First-principles data

| Crystal | Symmetry | System | Theory | Remark | Result |
|---|---|---|---|---|---|
| LaNiO2 | P4/mmm | +0.8% uniaxial strain along [001] | DFT (LDA) | - | calculated VBM–CBM gap 0.00 eV |
| Al$_2$CoIr$_2$VTi$_2$ | No. 82 | - | DFT-r2SCAN | - | mass density 9.571 g cm⁻³; nearest-neighbor distance averaged over all atoms 2.597 Å; unit cell dimension a 6.023 Å; cell parameter along the c axis 12.32 Å |
| B19 AuTi martensite | - | - | PBEsol+SOC | doubtful: the result may owe much to the strain of another method's geometry | total magnetic moment per atom 0.42 μ_B/atom |
| MoVB$_3$ | No. 38 | Amm2 chemical order, 56% hetero-pairs | DFT-HSE06 | - | density of states within about 0.4 eV of the Fermi energy 0.289 states/eV per atom |
| BiSnCu | No. 215 | - | PET-OMat-S (machine-learned potential) | - | volume 25.0 Å3/atom |
| C$_4$O$_2$Se$_4$ | No. 14 | (010) in-plane biaxial strain of +1.5%, no out-of-plane cell relaxation | HSE06+D3 | - | m$_e$* 2.43 m_0 |
| AgCuGa2Te3Se | Pc | - | DFT-HSE06 | doubtful: it includes the strain energy of another functional's geometry | energy difference ΔE with respect to the P1 arrangement having 67% dissimilar-atom pairs 34.38 meV/atom |
| AlNi$_2$Mn | No. 123 | - | PET-OMat-S (machine-learned potential) | - | volume 12.1 Å3/atom |